Simulation summary

compound  space group  case  method  remark  result
amorphous HfO2 between W(110) electrodes  -  W atom (bonded to 1 O at 2.18 Å, 10 W at 2.65 to 3.22 Å and 1 Hf at 3.69 Å; in the electrode's outer plane) in a stack  PBEsol ΔSCF on r2SCAN geometries  atoms' shifts narrowly missed their lab check; one small model of the interface; the stack has a lower, rebuilt form  W 4f7/2 binding energy relative to the Fermi level, calibrated to one measured line 31.26 eV; relative W 4f binding energy (mean line inside the electrode set to zero) 0.12 eV; initial-state W 4f binding-energy shift with respect to the average line position in the electrode interior 0.22 eV; core-hole screening contribution to the W 4f binding energy shift from the average line position inside the electrode -0.10 eV
diamond cubic Si  Fd-3m, #227  N–H defect pair (N_i–H_i), charge state 0, C1 symmetry  DFT (r2SCAN)  the structure may be metastable in r2SCAN  defect bond length d_N-H from a single-k-point calculation in the 64-site supercell 1.015 Å; total spin moment m_spin 0 μB
phenol adsorbed on a free monolayer of MoS2  -  0.72 intact molecules per nm²  r2SCAN+rVV10  not checked against measurements  ΔE_ads (negative means binding) -0.58 eV
gaseous Mo(NtBu)  -  name: (tert-butylimido)molybdenum  binary-encounter-Bethe (BEB) theory on Hartree-Fock orbitals with an ωB97M-V threshold  not checked against measurements; Hartree-Fock's electronic state may differ from DFT's; a ground state's spin is unsure  peak electron-impact TICS 17.2 Å²; electron ionization (EI) cross-section peak energy 70 eV